Crystal, Case, Theory, Remark, Stable charge across the gap of amorphous InGaZn4O7 [e]
interstitial F near the interface of amorphous HfO2 on amorphous InGaZn4O7, "0.0 Å into the amorphous InGaZn4O7 from interface 1, bonded to 2 Hf + 1 Zn at charge -1", HISS, one site in one model; shallow levels aren't counted; includes a wider rearrangement of the stack, -1